{"formula": "β-NaFeO2-type magnesium silicon nitride", "xc": "MPB, on r2SCAN with the gap of HSE06", "least pitch of two waveguides at 1310 nm [nm]": 2228}
{"formula": "warwickite-type MgGaO(BO3)", "xc": "MPB, on r2SCAN+rVV10 with the gap of HSE06", "least pitch of two waveguides at 1310 nm [nm]": 3150}
{"formula": "SrMg2N2", "sg": "P-3m1", "xc": "MPB, on r2SCAN with the gap of HSE06", "least pitch of two waveguides at 1310 nm [nm]": 1635}
{"formula": "AgMg2InS4", "sg": "Cm, #8", "xc": "MPB, on r2SCAN with the gap of HSE06", "least pitch of two waveguides at 1310 nm [nm]": 1731}
{"formula": "ordered MgTe0.25Se0.5S0.25", "sg": "P-4m2, #115", "xc": "MPB, on r2SCAN+rVV10 with the gap of HSE06", "least pitch of two waveguides at 1310 nm [nm]": 1852}
{"formula": "K2GeAs2", "sg": "Ibam", "xc": "MPB, on r2SCAN with the gap of HSE06", "least pitch of two waveguides at 1310 nm [nm]": 1213}
{"formula": "γ-lithium beryllium silicate", "xc": "MPB, on r2SCAN with the gap of HSE06", "least pitch of two waveguides at 1310 nm [nm]": 4752}
{"formula": "KLaSe2", "sg": "R-3m, #166", "xc": "MPB, on r2SCAN with the gap of HSE06", "least pitch of two waveguides at 1310 nm [nm]": 1642}
{"formula": "silicon(IV) selenide", "sg": "I-42d, #122", "xc": "MPB, on r2SCAN with the gap of HSE06", "least pitch of two waveguides at 1310 nm [nm]": 1317}
{"formula": "MgB9N", "sg": "R-3m, #166", "case": "gap: HSE06, wavelength: 1310, height: 262", "xc": "an index that was given by hand", "remark": "with an index that was given by hand", "least pitch of two waveguides at 1310 nm [nm]": 1232, "highest principal refractive index at 1310 nm": 2.71}
{"formula": "stannic selenide", "sg": "I-42d, #122", "xc": "MPB, on r2SCAN with the gap of HSE06", "least pitch of two waveguides at 1310 nm [nm]": 1170}
{"formula": "SrMg2Ga2N4", "sg": "Cm, #8", "xc": "MPB, on r2SCAN+rVV10 with the gap of HSE06", "least pitch of two waveguides at 1310 nm [nm]": 1651}
{"formula": "MgAl2GeN4", "sg": "I-42m", "xc": "MPB, on r2SCAN with the gap of HSE06", "least pitch of two waveguides at 1310 nm [nm]": 1983}
{"formula": "zinc(II) chloride", "sg": "I-42d, #122", "xc": "MPB, on r2SCAN with the gap of HSE06", "least pitch of two waveguides at 1310 nm [nm]": 3160}
{"formula": "AgInSeS", "sg": "I212121, #24", "xc": "MPB, on r2SCAN with the gap of HSE06", "least pitch of two waveguides at 1310 nm [nm]": 1270}